Calculated properties

| Crystal | Symmetry | System | Theory | Remark | Result | experimental value |
|---|---|---|---|---|---|---|
| BCl2KMg2O3 | R32 | - | HSE06+BSE | - | binding energy of the lowest direct exciton 1.349 eV; energy of the lowest bright exciton 5.344 eV; refractive index at 589 nm with excitons 1.596 | - |
| CsF8P2Rb | C2 | - | HSE06+BSE | - | binding energy of the lowest direct exciton 2.141 eV; energy of the lowest bright exciton 3.916 eV; refractive index at 589 nm with excitons 1.574 | - |
| β-Cl4Th | - | - | HSE06+BSE | doubtful | binding energy of the lowest direct exciton 0.930 eV; energy of the lowest bright exciton 4.574 eV; refractive index at 589 nm with excitons 2.037 | - |
| O6Sc2SrTi | P-3m1 | - | HSE06+BSE | - | binding energy of the lowest direct exciton 0.608 eV; energy of the lowest bright exciton 2.819 eV; refractive index at 589 nm with excitons 2.371 | - |
| O3SnSr | R-3 | - | G0W0+BSE | - | binding energy of the lowest direct exciton 0.662 eV; refractive index at 589 nm with excitons 1.896 | - |
| MgO4S | Pmn21 | - | HSE06+BSE | - | binding energy of the lowest direct exciton 1.196 eV; refractive index at 589 nm with excitons 1.673 | MgO4S (phase not stated): refractive index 1.58 (powder, filler pigment) |
| GaOPS3 | P1 | -1.2% strain applied along the [001] axis | G0W0+BSE | - | binding energy of the lowest direct exciton 0.598 eV; energy of the lowest bright exciton 4.778 eV; refractive index at 589 nm with excitons 2.230 | - |
| rhombohedral BN | - | biaxial ε_∥ = +1.5%, (0001) plane | HSE06+BSE | - | binding energy of the lowest direct exciton 0.823 eV; energy of the lowest bright exciton 5.089 eV; refractive index at 589 nm with excitons 2.224 | unstrained BN (cubic, F-43m): refractive index 2.12; unstrained BN (hexagonal, P63/mmc): exciton binding energy 130 meV |
| Cl6HfLi2 | P-31m | - | HSE06+BSE | - | binding energy of the lowest direct exciton 1.992 eV; energy of the lowest bright exciton 3.919 eV; refractive index at 589 nm with excitons 1.906 | - |
| CsF6GaRb2 | P-1 | - | HSE06+BSE | - | binding energy of the lowest direct exciton 1.887 eV; energy of the lowest bright exciton 6.704 eV; refractive index at 589 nm with excitons 1.524 | - |
| CaO8S2Sr | P-3m1 | - | HSE06+BSE | - | binding energy of the lowest direct exciton 1.148 eV; refractive index at 589 nm with excitons 1.649 | - |
| O4PbZr | I-4m2 | - | HSE06+BSE | - | binding energy of the lowest direct exciton 0.404 eV; refractive index at 589 nm with excitons 2.428 | - |